Calculated properties

rev-vdW-DF2 predicts that BrS4ThY (Pmm2) has an atomic volume of 28 Å³ per atom.
DFT-r2SCAN predicts that Na2ZnSiSe4 (I-42m) has an atomic volume of 23 Å³ per atom.
DFT-r2SCAN gives C2Zr3 (C2/c) an atomic volume of 16 Å³ per atom.
DFT-r2SCAN predicts that ordered In0.4Ga0.6 (I4mm) has an atomic volume of 23 Å³ per atom.